DFT results

r2SCAN+rVV10 run on bare Cu(111), surface Cu atom (bonded to 9 Cu, and to Cl and Al of the adsorbate; 0.1 Å above the adsorbate-free surface's top heavy atom) beside intact adsorbed AlMe2Cl, coverage 1.14 per nm² finished: d_min(Cu–Cu) = 2.53 Å, largest bonded Cu–Cu distance = 2.56 Å, surface–adsorbate Cu–Cl bond length = 2.39 Å, surface–adsorbate Cu–Al bond length = 2.80 Å